bare θ-TaN(0001), ending in Ta, surface Ta atom (bonded to 3 N, and to 2 F of the adsorbate; 0.1 Å above the adsorbate-free surface's top heavy atom) beside reacted MoF6 (split into F4Mo (on Ta) and 2 × F (on Ta)), coverage 1.12 × 10¹⁴ cm⁻²; r2SCAN ΔSCF on r2SCAN+rVV10 geometries (remark: its lab check passed, but had no case like this; the surface is metastable, as it has a lower form; its calibration, in a metal, may not carry over; other products may be lower); BE(Ta 4f7/2) relative to the Fermi edge with single-line experimental calibration: 23.28 eV